DFT results

According to DFT-r2SCAN, Ni2Co3O8 [C2/m] has a formation energy of -1.16 eV per atom.
According to DFT-r2SCAN, Nb₂ZnGa₅ [P-4m2, no. 115] (non-spin-polarized) has a formation energy of -0.34 eV per atom.
At the r2SCAN+rVV10 level, La₃InTe₂ [Immm, no. 71] shows a formation energy of -1.43 eV per atom.
According to DFT-r2SCAN, half-Heusler LiAlGe has a formation energy of -0.36 eV per atom.
According to r2SCAN+rVV10, RuTeS [P2₁/c, no. 14] has a formation energy of -0.49 eV per atom.
According to DFT-r2SCAN, calcite-type ferric borate [R-3c, no. 167] has a formation energy of -2.12 eV per atom.
At the r2SCAN+rVV10 level, TcB₆O₁₂ [P-1, no. 2] shows a formation energy of -2.23 eV per atom.
At the DFT-r2SCAN level, Ag₂ZnSiSe₄ [I-4, no. 82] shows a formation energy of -0.47 eV per atom.
At the DFT-r2SCAN level, ErPt3Ga2 [P63/mmc] shows a formation energy of -1.05 eV per atom.
At the DFT-r2SCAN level, BaNi₇Sn₁₂ [Im-3, no. 204] shows a formation energy of -0.05 eV per atom.
At the DFT-r2SCAN level, DyCuS₂ [R-3m, no. 166] shows a formation energy of -1.51 eV per atom.
According to DFT-r2SCAN, Y₇AlTcSi₇O₂₈ [P1, no. 1] has a formation energy of -3.31 eV per atom.
At the r2SCAN+rVV10 level, ScInB [P-3m1, no. 164] shows a formation energy of -0.56 eV per atom.
At the r2SCAN+rVV10 level, K2Mo6Se3S3 [P-6] shows a formation energy of -0.88 eV per atom.
According to DFT-r2SCAN, Na3IrAu2Sn3 [P-62m] has a formation energy of -0.36 eV per atom.
At the DFT-r2SCAN level, Co2Ni6Be3ZnSi4 [F-43m] shows a formation energy of -0.44 eV per atom.